{"formula": "GaN", "case": "molybdenum incorporated on the gallium sublattice (Mo_Ga), charge +2, spin 1/2, about Cs symmetry, nucleus: Ga with 4 N at 1.92 to 2.01 Å, 3.26 Å from the atom with the most spin, mean of 2 alike", "xc": "HSE06 hybrid DFT", "e²qQ/h for ⁶⁹Ga [MHz]": 25.5, "EFG asymmetry parameter η": 0.24, "Voronoi spin population of the atom [electrons]": 0.010, "s-orbital spin population in the atom's PAW sphere [electrons]": 0.004, "spin-up minus spin-down p occupation in the atom's PAW sphere [electrons]": 0.007, "Nd↑ − Nd↓ in the atom's PAW sphere [electrons]": 0.001}
{"formula": "clean (100) surface of germanium with p(2×2) ordering of buckled dimers", "case": "C atom (in C5H5; bonded to H and 2 C, and to Ge of the surface) of the adsorbed product of the step MgCp2 → Mg(C5H5)* + C5H5*, adsorbed at an areal density of 0.78/nm²", "xc": "HSE06 ΔSCF on r2SCAN+rVV10 geometries", "remark": "not checked against measurements; the product may have lower forms", "ΔBE(C 1s) vs. C bonded to H, 2 C and Mg in MgCp2(g) [eV]": -0.60}
{"formula": "amorphous indium-zinc oxide (1:1 In:Zn)", "case": "Zn atom (neighbours O at 1.86, 1.94 and 1.95 Å; nearest metal In at 2.90 Å; 2.14 Å from the defect) at an O vacancy with one H 2.7 Å away (charge 0; as H on metal; the missing O was bonded to 2 In and 1 Zn; the metals nearest to the vacant site are In at 1.7 Å, Zn at 2.1 Å, In at 2.2 Å, In at 3.1 Å and Zn at 3.7 Å)", "xc": "r2SCAN meta-GGA", "remark": "not checked against measurements; a learned potential made the glass; the isotropic part lacks core polarization; this form is never the stable one in HSE06", "⁶⁷Zn isotropic hf coupling [MHz]": 18.8, "smallest-magnitude principal value of the ⁶⁷Zn hyperfine tensor [MHz]": 12.6, "intermediate-magnitude principal component of the zinc-67 hyperfine interaction [MHz]": 17.7, "principal ⁶⁷Zn hyperfine coupling constant of largest magnitude [MHz]": 26.0}
{"formula": "Cl loss from TaCl₅* to give TaCl₄* and Cl* on the Si-terminated (101̄2) facet of TaSi₂ already carrying 11.8 Si adatoms per nm²", "case": "in-plane cell area 1.53 nm²", "xc": "harmonic transition-state theory on rev-vdW-DF2", "remark": "this method missed its lab check on clean surfaces' barriers; may be too fast, as any rise to the separated fragments isn't counted", "log10 of the reactive sticking coefficient at 300 °C": 0.0}
{"formula": "amorphous indium-zinc oxide (5:1 In:Zn)", "case": "O atom (bonded to 2 In and 1 Zn; 3.46 Å from the defect) at an O vacancy (charge +2; the missing O was bonded to 4 In; nearest metals In at 2.3 Å, In at 2.7 Å, In at 2.7 Å, In at 2.8 Å and In at 3.4 Å)", "xc": "HSE06 on r2SCAN geometries", "remark": "such values missed their lab check; a learned potential made the glass", "¹⁷O quadrupole coupling C_Q (eQV_zz/h) [MHz]": 4.70}
{"formula": "gaseous Hf(OMe)3(PMe3)", "case": "name: trimethoxo(trimethylphosphine)hafnium", "xc": "ωB97M-V//ωB97X-D3(BJ)", "remark": "not checked against measurements", "AIE [eV]": 3.88}
{"formula": "a-Ga₂O₃", "case": "O atom (neighbours Ga at 1.75 Å (which has 4 O), Ga at 1.80 Å (4 O); 2.48 Å from the defect) at an O vacancy holding two H (charge 0; as two H on metals; the missing O was bonded to 3 Ga; nearest metals Ga at 1.9 Å, Ga at 2.2 Å, Ga at 2.6 Å, Ga at 2.7 Å and Ga at 2.9 Å)", "xc": "r2SCAN ΔSCF", "remark": "not checked against measurements; a learned potential made the glass", "oxygen 1s core-level binding energy minus its mean value in the film without defects [eV]": -0.95}
{"formula": "interface model of orthorhombic Hf₀.₅Zr₀.₅O₂(100) on a-SiO₂", "case": "O atom (bonded to 1 Si at 1.73 Å, 1 Zr at 2.14 Å and 1 Hf at 2.14 Å; 5.4 Å from the defect's centre; 0.3 Å into the amorphous SiO2 from the interface) at interstitial H (charge -1; 0.4 Å into the amorphous SiO2 from the interface) in a stack", "xc": "PBEsol ΔSCF on HSE06 geometries", "remark": "atoms' shifts narrowly missed their lab check; one small model of the interface; the alloy is an ordered stand-in", "ΔEB(O 1s) relative to the same atom in the defect-free system [eV]": -0.18, "initial-state component of the O 1s CLS vs. the same atom in the defect-free cell [eV]": -0.22, "final-state contribution to the O 1s core-level shift relative to the same atom without the defect [eV]": 0.04}
{"formula": "gaseous Co(C2H4)2", "case": "name: bis(ethylene)cobalt", "xc": "binary-encounter-Bethe (BEB) theory on G0W0 levels//ωB97X-D3(BJ)", "remark": "not checked against measurements; spin-contaminated", "total EI cross section (8 eV) [Å²]": 0.204, "total EI cross section (10 eV) [Å²]": 0.801, "total EI cross section (12 eV) [Å²]": 1.60, "total EI cross section (15 eV) [Å²]": 3.23, "total EI cross section (20 eV) [Å²]": 6.44, "total EI cross section (30 eV) [Å²]": 11.2}
{"formula": "a-InGaZnO₄ at a low density of 5.24 g/cm³", "case": "In atom (bonded to 5 O; 3.12 Å from the defect) at interstitial H (charge +1; as a hydroxyl; nearest metals Ga at 2.4 Å, Ga at 2.6 Å, In at 2.8 Å, In at 3.1 Å and Zn at 3.3 Å)", "xc": "HSE06 on r2SCAN geometries", "remark": "such values missed their lab check, which had only other elements; a learned potential made the glass; includes a lasting rearrangement of the glass", "C_Q(¹¹⁵In) [MHz]": 243}
{"formula": "hexagonal La2O3", "sg": "P-3m1", "case": "Cr on La's site, charge 0, spin 3/2, about Cs symmetry, nucleus: O with 1 Cr at 1.86 Å and 3 La at 2.37 to 2.39 Å, 1.86 Å from the atom with the most spin", "xc": "r2SCAN on HSE06 geometries", "¹⁷O quadrupole coupling constant [MHz]": -3.49, "Voronoi spin population of the atom [electrons]": 0.045}
{"formula": "bare Ru(0001) surface", "case": "surface Ru atom (bonded to 9 Ru, and to N of the adsorbate; 0.1 Å above the adsorbate-free surface's top heavy atom) beside intact adsorbed HNEt2, adsorbed at an areal density of 0.99/nm²", "xc": "r2SCAN+rVV10", "smallest bond length d(Ru–Ru) [Å]": 2.62, "largest bond length d(Ru–Ru) [Å]": 2.73, "Ru–N(ads) bond length [Å]": 2.24}